Simulation summary

compound; symmetry; system; functional; mean transverse strain [%]
trigonal C2GePb3; P3m1, no. 156; +1.5% uniaxial strain along [0001]; GGA-PBEsol; -0.499